First-principles data

r2SCAN+SOC run on Al2Sr2O5 [#46], conduction-band electrons finished: S (300 K, doping 1e+18 cm⁻³) = -402 μV/K, S (300 K, doping 1e+19 cm⁻³) = -212 μV/K, S (300 K, doping 1e+20 cm⁻³) = -69 μV/K
r2SCAN+SOC run on Au2CaO4 [#88], conduction-band electrons finished: S (600 K, doping 1e+18 cm⁻³) = -707 μV/K, S (600 K, doping 1e+19 cm⁻³) = -509 μV/K, S (600 K, doping 1e+20 cm⁻³) = -312 μV/K, S (600 K, doping 1e+21 cm⁻³) = -126 μV/K